Computed values

compound  case  method  remark  result
the reaction CH2CHCHC* → CHCHCHC* + H* on Al/Ni-terminated NiAl(110)  -  RPBE//rev-vdW-DF2  -  activation barrier relative to the adsorbed reactant 0.87 eV
gaseous Si(CF3)Cl⁺  doublet, cation of: chloro(trifluoromethyl)silicon  ωB97X-D3(BJ)  -  Hirshfeld charge q(Si) 0.67 e; Hirshfeld (stockholder) charge of the trifluoromethyl moiety 0.19 e; Hirshfeld charge q(Cl) 0.14 e; unpaired spin population on silicon from Hirshfeld analysis 0.55; Hirshfeld spin population on the CF3 ligand 0.35; unpaired spin population on chlorine from Hirshfeld analysis 0.10
amorphous In-Ga oxide (In:Ga = 2:1)  Ga atom (bonded to 4 O; 3.44 Å from the defect) at an O vacancy holding one H (charge -1; as H on metal; the missing O was bonded to 2 In and 1 Ga; nearest metals In at 1.4 Å, In at 1.9 Å, Ga at 2.2 Å, In at 3.4 Å and In at 3.4 Å)  HSE06 on r2SCAN geometries  such values missed their lab check; a learned potential made the glass; metals trap two of the electrons, and in HSE06 such forms are almost never as stable as charge +1  ⁷¹Ga quadrupole coupling constant (C_Q) -14.6 MHz
amorphous In-Ga-Zn oxide (In:Ga:Zn = 2:1:2)  O atom (bonded to 2 In and 1 Zn; 2.48 Å from the defect) at interstitial H (charge -1; as H on metal; nearest metals In at 1.8 Å, Zn at 1.8 Å, In at 3.0 Å, Zn at 3.1 Å and Zn at 3.2 Å)  r²SCAN  such values missed their lab check; a learned potential made the glass; usually not the lowest form at this charge  nuclear quadrupole coupling constant C_Q of ¹⁷O 5.67 MHz; EFG tensor asymmetry 0.87